hydroxyl-covered monoclinic HfO₂(001) with 7.6 bridged OH groups per nm², band of the bend of OH bonded to three Hf (mixed with the bend of OH bonded to two Hf; the lower in wavenumber of 2 such; one mode per cell) at the reacting site before the step O-H* + O-HfCl3* → (O)2HfCl2* + HCl (earlier: HfCl4 binds at O-H and loses Cl as HCl; one surface proton had also moved), simulation cell of 1.1 nm² / r²SCAN+rVV10 (remark: not checked against measurements; less sure, as it couples to atoms that were held) / infrared intensity (per cell, field normal to the surface) 13 km/mol
interstitial B at the Σ9 (221)[1-10] symmetric tilt grain boundary in CsCl-type NiAl, uniaxial tensile strain along the GB normal at 0 K with fixed transverse dimensions, one boron atom per 0.25 nm² of GB, bicrystal of 56 sites, 4.0 Å wide at its narrowest, 14 Å between GBs, strain measured from the undoped bicrystal's length / r2SCAN (remark: a lower structure of the boundary may exist) / distance between the Al-Ni neighbours that the load stretches most (at 0% strain) 2.39 Å / radius of the largest void, to the nearest nucleus (at 0% strain) 2.1 Å
Mo-for-Si substitution at the (114)[11̄0] symmetric tilt grain boundary in WSi₂ with the C11b structure, solute on the Si site 0.7 Å away from the interface plane, boundary area of 0.82 nm² per solute atom / r2SCAN (remark: not checked against measurements) / segregation energy from a substitutional site in bulk WSi2 (negative if bound) -2.53 eV
reaction IrCp(CO)2* + H* → Ir(CO)2* + CpH* on Ir(100) / harmonic transition-state theory on RPBE//rev-vdW-DF2 (remark: an adsorbate's ring lies on the surface, and has nearly left its metal; the path may rise further; only an estimate, as no saddle converged) / log10 of the forward rate constant in s⁻¹ (200 °C, per site at unit coverages) 0.5 / log10 of the forward rate constant in s⁻¹ (300 °C, per site at unit coverages) 2.6 / log10 of the forward rate constant in s⁻¹ (400 °C, per site at unit coverages) 4.1
non-crystalline HfO₂ layer over a non-crystalline Al₂O₃ underlayer, O atom (bonded to 4 Al at 1.84 to 1.90 Å; 4.4 Å from the defect's centre; 3.5 Å into the amorphous Al2O3 from the interface) at an O vacancy (charge +2; 5.1 Å into the amorphous Al2O3 from the interface) in a stack / PBEsol ΔSCF on HSE06 geometries (remark: atoms' shifts narrowly missed their lab check; one small model of the interface; includes a wider rearrangement of the stack) / core-level O 1s binding-energy shift (relative to the mean line inside the amorphous Al2O3 without the defect) 1.97 eV / initial-state part of the O 1s shift (relative to the mean line inside the amorphous Al2O3 without the defect) 1.80 eV / final-state (screening) part of the O 1s shift (relative to the mean line inside the amorphous Al2O3 without the defect) 0.17 eV
amorphous In-Ga oxide (In:Ga = 1:1), Ga atom (bonded to 5 O at 1.84 to 2.18 Å), defect-free, quenched sample 8 / LAK on r²SCAN geometries (remark: such values missed their lab check; a learned potential made the glass) / quadrupole coupling C_Q of ⁷¹Ga 15.7 MHz
α-cristobalite SiO₂(101) with 4.9 Q³ silanols/nm², C atom (bonded to 3 C and Y; one of 3 alike) of intact adsorbed Y(EtCp)3, surface concentration Γ = 0.61 nm⁻² / r²SCAN ΔSCF on r²SCAN+rVV10 geometries (remark: its lab check passed, but had no case like this) / core-level C 1s binding energy (from the vacuum level of the adsorbate-free surface, calibrated to one measured line) 289.03 eV
amorphous Al₂O₃ on (2̄01) β-Ga₂O₃, O atom (bonded to 3 Al at 1.77 to 1.92 Å; 3.2 Å from the defect's centre; 3.2 Å into the amorphous Al2O3 from the interface) at an O vacancy with added H (charge +1; 0.9 Å into the amorphous Al2O3 from the interface) in a stack / PBEsol ΔSCF on HSE06 geometries (remark: atoms' shifts narrowly missed their lab check; one small model of the interface; the glass has partly ordered; includes this model's interface dipole) / core-level O 1s binding-energy shift (relative to the mean line inside the β-Ga2O3 without the defect) 0.53 eV / initial-state part of the O 1s shift (relative to the mean line inside the β-Ga2O3 without the defect) -0.27 eV / final-state (screening) part of the O 1s shift (relative to the mean line inside the β-Ga2O3 without the defect) 0.80 eV
alpha-Al2O3 (space group R-3c), vanadium (V, which isn't a vacancy) on Al's site, charge +1, spin 1/2, about C1 symmetry, nucleus: Al with 6 O at 1.85 to 1.96 Å, 3.28 Å from the atom with the most spin / r²SCAN on HSE06 geometries / net spin on the atom (in its Voronoi cell) 0.003 electrons
hydroxylated monoclinic ZrO2(001), with 7.5 bridging OH per nm², C atom (in C9H17N2Zr; bonded to 3 H and N; C-N 1.47 Å; one of 2 alike) of the adsorbed product of the step O-H* + ZrCp(NMe2)3 → O-Zr(C5H5)(NMe2)2* + HNMe2, coverage 0.93 per nm² / r²SCAN on r²SCAN+rVV10 geometries (remark: the product may have lower forms) / Bader charge of C (ground state) 0.32 e / Bader charge of C (with the core hole, counting its charge) -0.81 e / adsorbate's gain of Bader electrons with the core hole (which overstates the charge transfer) 0.16
clean GaN(101̄0) slab, Cl atom (bonded to Al) of intact adsorbed AlCl3, surface concentration Γ = 1.01 nm⁻² / r²SCAN on r²SCAN+rVV10 geometries (remark: at best metastable, as a reacted form is lower) / Bader charge of Cl (ground state) -0.80 e / Bader charge of Cl (with the core hole, counting its charge) 0.00 e / adsorbate's gain of Bader electrons with the core hole (which overstates the charge transfer) 0.19
CH3COOH adsorbed on bare Ru(101̄0), molecular adsorption, coverage 1.09 nm⁻² / rev-vdW-DF2 (remark: the same calculation in r2SCAN+rVV10 missed its lab check) / adsorption energy (negative if bound) -1.10 eV
tetragonal SrTiO3 (space group I4/mcm), Ir on Ti's site, charge 0, spin 1/2, about C1 symmetry, nucleus: Sr with 12 O at 2.65 to 2.87 Å, 3.38 Å from the atom with the most spin / DD-PBE0 on HSE06 geometries (remark: some of the distortion may be the host's own; the isotropic part lacks core polarization) / isotropic ⁸⁷Sr hyperfine coupling a -0.43 MHz / axial ⁸⁷Sr hyperfine coupling b (A∥ = a + 2b) -0.15 MHz
the reactant complex of the gas-phase silylation IrCl3 + SiHCl3 → Ir(SiCl3)Cl2 + HCl, triplet / r²SCAN-D4//ωB97X-D3(BJ) (remark: not checked against measurements; strong spin-orbit coupling is left out) / enthalpy at 298 K relative to the separated reactants -117.3 kJ/mol
AlN(10-10), with one OH on each top Al and one H on each top N, band of the O-H stretch of weakly hydrogen-bonded OH bonded to Al (one mode per cell) at the reacting site after the step O-H* + SiMe3(NMe2) → O-SiMe3* + HNMe2, 0.9 nm² cell / PBEsol (remark: not checked against measurements; the product may have lower forms; rough, from few k-points) / infrared intensity (per cell, summed over both in-plane directions) 180 km/mol
In₂O₃ in the amorphous state, O atom (bonded to 4 In at 2.09 to 2.21 Å), defect-free quenched configuration #5 / r²SCAN with semicore states (remark: such values missed their lab check; a learned potential made the glass) / quadrupole coupling C_Q of ¹⁷O 1.64 MHz
beta-Ga₂O₃, Li_{Ga}–Fe_{Ga}, charge 0, spin 5/2, on the Ga site with 4 O at a mean 1.84 Å and the Ga site with 6 O at a mean 2.00 Å, about C1 symmetry, nucleus: O with 1 Li at 2.00 Å and 2 Ga at 2.01 to 2.02 Å, 4.3 Å from the atom with the most spin / DD-PBE0 on HSE06 geometries / isotropic ¹⁷O hyperfine coupling a -9.96 MHz / axial ¹⁷O hyperfine coupling b (A∥ = a + 2b) -27.2 MHz / quadrupole coupling eQVzz/h of ¹⁷O -14.9 MHz / net spin on the atom (in its Voronoi cell) 0.930 electrons
threefold-coordinated Ge atom bonded to two Ge and one O, close to the HfO₂/Ge(001) interface, 0.4 Å into the Ge from interface 2, the lower (001) face of Ge against HfO2, total charge 0, reaction: among the atoms of Ge-H + HF, a step that breaks Ge-H, O-Hf, Hf-O, O-H and Hf-F and forms Ge-F, Hf-O and H-H / RPBE (remark: one path at one site in one model; an end point may not be fully relaxed; may include a change elsewhere in the stack; not checked against measurements) / energy of the final state relative to the neutral passivated site alone and HF in the gas 0.58 eV
pristine Pt(111), ordered monolayer of the carboxylic acid C3H6O2 (R-COOH → RCOO* + ½ H2, R = ethyl) / rev-vdW-DF2 (remark: not checked against measurements; a small difference, which magnifies errors) / reaction energy per added molecule (on going from 3.75 to 4.28 per nm², negative if favourable) -0.7 eV / reaction energy per added molecule (on going from 4.28 to 5.00 per nm², negative if favourable) -0.5 eV
elementary step SiH₃N(CH₃)₂* → SiH₂N(CH₃)₂* + H* on the Co/Si-terminated CoSi(100) surface precovered by 2.6 acac nm⁻², 1.56 nm² cell, acac: acetylacetonate / rev-vdW-DF2 (remark: this method missed its lab check on clean surfaces' barriers; it binds differently on the clean surface; the clean surface's cell may differ in width) / energy of the transition state less that on the clean surface, both relative to the gas 1.75 eV
a-InZnO (In:Zn = 1:2), O atom (bonded to 3 In; 2.86 Å from the defect) at an O vacancy holding two H (charge 0; as two H on metals; the missing O was bonded to 2 In and 2 Zn; nearest metals Zn at 1.9 Å, In at 2.4 Å, Zn at 2.6 Å, In at 2.8 Å and Zn at 3.0 Å) / HSE06 on r²SCAN geometries (remark: such values missed their lab check; a learned potential made the glass) / quadrupole coupling C_Q of ¹⁷O 5.27 MHz
beryllium-doped SiGe (F-43m) with a dopant concentration of 3.7×10²⁰ atoms/cm³ (1.56% of the germanium replaced), ordered alloy phase, periodic dopants in the neutral charge state, undoped r2SCAN lattice vectors, spin-orbit effects omitted / TASK on r²SCAN geometries (remark: not checked against measurements) / number of free holes per dopant 2
a-GaZnO (Ga:Zn = 5:1), O atom (bonded to 3 Ga; 3.26 Å from the defect) at an O vacancy (charge +2; the missing O was bonded to 2 Ga and 1 Zn; nearest metals Ga at 1.8 Å, Zn at 2.4 Å, Ga at 2.5 Å, Ga at 3.2 Å and Ga at 3.5 Å) / HSE06 on r²SCAN geometries (remark: such values missed their lab check; a learned potential made the glass) / quadrupole coupling C_Q of ¹⁷O 5.49 MHz
aqueous-phase HF attack that cleaves the Ti–O bond of the Ti-silicate model cluster TiF₃-OSi(OH)₃, 3 extra explicit H2O, [etchant] = 1 M, incoming ligand coordinates to the metal first / ωB97M-V/SMD//B3LYP-D4 (remark: this method missed its lab check; the metal has fewer neighbors than in many solids, so may react far more easily than its film; the metal may hold too few waters; ωB97M-V's barriers on metals are below measured ones; forms with a further bridge, which can be much lower, were left out) / gas-phase electronic part of the Gibbs energy barrier at 25 °C 8.9 kJ/mol / continuum solvation part of the Gibbs energy barrier at 25 °C 27.5 kJ/mol / zero-point part of the Gibbs energy barrier at 25 °C 0.7 kJ/mol / thermal enthalpy part of the Gibbs energy barrier at 25 °C -3.2 kJ/mol / entropic (-TΔS) part of the Gibbs energy barrier at 25 °C 6.8 kJ/mol